Simulation summary

PBEsol gives a (110)-oriented film of BSb (≈8 Å thick, Sb → N substitution at the outermost Sb sites) (remark: doubtful: the gap is so narrow that the bands may be crossed or inverted) a calculated minimum direct band gap of 0.062 eV.

HSE06@PBE gives Cl<sub>4</sub>I<sub>2</sub>Li<sub>3</sub>Na<sub>3</sub> (110) in P2/m (6.9 Å slab) a valence band maximum below the vacuum level of 6.81 eV.

PBE predicts that the (11-20) surface of Zn2SeTe in P3m1 (6.3 Å film) has a calculated band-gap energy of 2.05 eV. Experiment gives bulk ZnSe0.5Te0.5 (alloy, F-43m) a band gap of 2.12 eV.

LDA predicts that the (0001) surface of hcp Au in P63/mmc (21.9 Å film) (remark: doubtful: it includes the strain energy of another functional's geometry) has a specific surface energy of 1.46 J m-2. Experimentally, Au (Fm-3m) has a mean surface energy of 1.39 J/m² (at the melting point).

PBEsol predicts that BiLu<sub>2</sub>P in R-3m has a volume per atom of 24.1 Å³ per atom.

PET-MAD-S 1.6 (machine-learned potential) predicts that intermetallic AgCuSn in I4/mmm (remark: without LO-TO splitting) has a highest phonon wavenumber at q = 0 (without LO–TO splitting) of 169 cm-1.

PET-OMAD-S (machine-learned potential) gives Cd<sub>2</sub>Mg<sub>4</sub>SSe<sub>2</sub>Te<sub>3</sub> in Cm a modulus of rigidity (Hill average) of 12.92 GPa, a Hill-averaged Young's modulus of 35.11 GPa, a highest Γ-point phonon frequency of the simulation cell of 315.8 cm-1 and a formation energy referenced to the Cm phases of Cd<sub>6</sub>SSe<sub>2</sub>Te<sub>3</sub> and Mg<sub>6</sub>SSe<sub>2</sub>Te<sub>3</sub> of 12.60 meV per atom.

PET-MAD-S 1.6+D3(BJ) (machine-learned potential) gives MoS<sub>2</sub>Se<sub>2</sub>W in Pm a modulus of rigidity (Hill average) of 35.42 GPa, a Hill-averaged Young's modulus of 86.54 GPa and a polycrystalline Poisson's ratio ν (Hill average) of 0.222.

PBE+D3(BJ) gives sulfur-site arsenic (site 1 of 4) in SSeW in P3m1 (substitution level 1/16) a lattice parameter a of 3.224 Å, a unit-cell parameter c of 24.77 Å, an average distance from the dopant site to its 3 nearest neighbors of 2.542 Å and a relative change in mean atomic volume of -0.039 %.

HSE06 gives a sheet of BiSbSTe2 a calculated largest spacing between adjacent energy levels near the Fermi level of 1.173 eV and a calculated occupied-unoccupied gap of 1.173 eV.

PET-OMAD-S (machine-learned potential) predicts that Sn2SSe3 in P2/m (remark: doubtful: it includes the strain energy of another functional's geometry) has an E<sub>f</sub> of -0.36 eV/atom.

CHGNet 0.3.0+D3(BJ) (machine-learned potential) predicts that a (10-10)-oriented surface of Rb<sub>2</sub>SnF<sub>6</sub> (rubidium tin fluoride) in P-3m1 (21.4 Å slab) has a specific surface energy of 0.27 J m-2.

PBE gives Cd<sub>3</sub>WN<sub>4</sub> (cadmium tungsten nitride) in Pmn2<sub>1</sub> (remark: doubtful: it includes the strain energy of another functional's geometry) an E<sub>f</sub> of 0.04 eV/atom.

r²SCAN predicts that the (001) surface of Ag2Ni3Sn2 in C2/m (15.2 Å film) has an electronic DOS in a window of about ±0.2 eV centered on the Fermi energy of 0.637 states/eV per atom.

PBEsol predicts that carbon-site nitrogen (site 3 of 5) in C<sub>5</sub>GeSi<sub>6</sub> in P1 (substitution level 1/10) has an electronic DOS in a window of about ±0.4 eV centered on the Fermi energy of 0.121 states/eV per atom.

PBE gives HfTa<sub>2</sub>C<sub>3</sub> (hafnium tantalum carbide) in I4/mmm a calculated band-gap energy of 0.00 eV.